DFT results

compound & symmetry & functional & directional harmonic mean hole mass ⟨1/m$_{h}$*⟩⁻¹ [m_e] \\
\hline
magnesium carbodiimide (MgCN$_{2}$) & R$\bar{3}$m, no. 166 & DFT-r2SCAN & 1.169 \\
ZnCd$_{2}$MgTe$_{4}$ & R3m, no. 160 & DFT-PBEsol & 0.218 \\